{"compound": "copper tantalum telluride (Cu3TaTe4)", "space_group": "P-42m, no. 111", "system": "temperature: 600, bands: hse06, carriers: holes, doping: 19", "method": "perturbation theory (r2SCAN)", "electronic permittivity, as AMSET was given it": 10.2}
{"compound": "calcium lead telluride (Ca3PbTe4)", "space_group": "Pmmm, no. 47", "method": "r2SCAN+rVV10", "bulk modulus [GPa]": 42}
{"compound": "CdI2-type NiO2", "method": "r2SCAN+U", "net moment [μB per atom]": 0.00}
{"compound": "Li2CuSb", "space_group": "P4/nmm", "method": "r²SCAN", "net moment [μB per atom]": 0.00}
{"compound": "zinc gallium selenide (ZnGa4Se5)", "space_group": "P-3m1, no. 164", "method": "HSE06+D3", "energy of formation [eV per atom]": -0.66}
{"compound": "chalcopyrite BeSiAs2", "space_group": "I-42d", "method": "r²SCAN", "shear modulus [GPa]": 64, "Young's modulus [GPa]": 153}
{"compound": "titanium oxide (TiO2)", "space_group": "C2/m, no. 12", "expt.": "TiO2 (tetragonal): density 4.23 g/cm³ (298 K), cohesive energy 1905 kJ/mol (atomization energy at 0 K)", "method": "r²SCAN", "density [g/cm³]": 3.46, "energy above competing phases [meV/atom]": 45, "cohesive energy [eV/atom]": 6.74}
{"compound": "calcium titanium niobium oxide (Ca2TiNbO6)", "space_group": "P21/c, no. 14", "method": "r²SCAN", "energy of formation [eV per atom]": -3.27}